Simulation summary

Ga2MgO2 [P-3m1, No. 164]; r2SCAN; net spin moment 0.00 μB/atom
V2CoRuGeAs [P21/m]; r2SCAN; net spin moment 0.00 μB/atom
PdDy2GeO6 [C2/c, No. 15]; r2SCAN (remark: 4f moments left out); net spin moment 0.00 μB/atom
SnZn4O5 [Pca2_1, No. 29]; r²SCAN+rVV10; net spin moment 0.00 μB/atom